Computed values

When Ba6Nb5S17 (P1) is calculated with r2SCAN+rVV10, the mean atoms-in-molecules (AIM) charge on Ba is 1.55 e, the mean atoms-in-molecules (AIM) charge on Nb is 1.88 e and the mean atoms-in-molecules (AIM) charge on S is -1.10 e.
When PtCu4Au3 (I4/mmm) is calculated with DFT (r2SCAN), the mean atoms-in-molecules (AIM) charge on Pt is -0.48 e, the mean atoms-in-molecules (AIM) charge on Cu is 0.37 e and the mean atoms-in-molecules (AIM) charge on Au is -0.33 e.
When Y5ScAl4 (P4/mmm) is calculated with DFT (r2SCAN), the mean atoms-in-molecules (AIM) charge on Y is 1.21 e and the mean atoms-in-molecules (AIM) charge on Al is -1.46 e.
We ran DFT (r2SCAN) on SrAg3Sn (Cm) and found that its mean atoms-in-molecules (AIM) charge on Sr is 1.45 e, its mean atoms-in-molecules (AIM) charge on Ag is -0.42 e and its mean atoms-in-molecules (AIM) charge on Sn is -0.19 e.